Ba3RhIn (space group C2/m) by r2SCAN => average Bader volume per Ba atom 34.4 Å^3, average Bader volume per Rh atom 37.6 Å^3, average Bader volume per In atom 56.1 Å^3
Na$_{3}$Cu$_{3}$P$_{2}$ (space group #166) by r2SCAN + spin-orbit coupling => VB spin splitting 0.00 meV, valence-band linear Rashba/Dresselhaus spin-splitting coefficient 0.00 eV Å, conduction-electron spin splitting 0.00 meV, conduction-band spin-splitting coefficient α 0.00 eV Å
LuSbI$_{6}$ (space group #5) by r2SCAN+rVV10 => size of the Sb NMR quadrupolar coupling C$_{Q}$ 16.8 MHz, highest-frequency Sb NQR line 4.99 MHz
Sb (space group #221) by r2SCAN+rVV10 => real part ε$_{1}$ of the complex permittivity for 633 nm light -41, Im(ε) at 633 nm 9.5